Simulation summary

We ran r2SCAN+rVV10 on a surface N atom (bonded to H and 2 Si, and to Hf of the adsorbate; donating an H bond to N; 2.1 Å below the adsorbate-free surface's top heavy atom) beside the adsorbed product of the step N-H* + Hf(NMe2)4 → N-Hf(NMe2)3* + HNMe2 on amorphous Si3N4 slab terminated by NH2 (4.3 nm⁻²) and NH (4.3 nm⁻²) (adsorbed at a surface density of 0.86 × 10¹⁴ per cm²) (remark: one small patch, and a learned potential made the glass; the surface is metastable, as it has a lower form; the product may have lower forms) and found that its N-H bond distance is 1.03 Å, its shortest N-Si bond distance is 1.77 Å, its maximum N–Si bond length is 1.83 Å, its N(surface)-Hf(adsorbate) bond distance is 2.33 Å and its length of the hydrogen bond donated to nitrogen, measured between H and the acceptor is 2.23 Å.